Simulation summary

With LDA+U, we obtain for ZnCd$_2$Te$_3$ (I-4m2) a shear modulus (Hill average) of 17.91 GPa, a Young's modulus (Hill average) of 47.87 GPa, an elastic constant C11 of 76.82 GPa, an elastic constant C12 of 27.76 GPa and an elastic constant C13 of 41.58 GPa.
Calculations on a sheet of Ga6Se5S with rev-vdW-DF2 (remark: doubtful) yield an electron affinity of 4.26 eV.
With SevenNet-l3i5 (machine-learned potential), we obtain for VAlNa$_4$O$_6$ (F222) a volume of 10.7 Å³ per atom.
With PET-OMAD-S (machine-learned potential), we obtain for Ru$_3$NbTi$_2$ (P4/mmm) a formation energy of -0.56 eV per atom.